Computed values

α-quartz SiO2 in P3221, trigonal, arsenic-vacancy pair (As_Si–Vac_O), charge 0, spin 1/2, about C1 symmetry, nucleus: O with 2 Si at 1.62 Å, 1.62 Å from the atom with the most spin, the higher in isotropic coupling's size of 2 such; HSE; oxygen-17 hyperfine interaction tensor eigenvalue closest to zero -49.7 MHz; ¹⁷O A-tensor eigenvalue of intermediate magnitude -50.8 MHz; largest-magnitude principal value of the ¹⁷O hyperfine tensor -83.6 MHz; core-polarization contribution to the ¹⁷O isotropic hyperfine coupling constant 7.88 MHz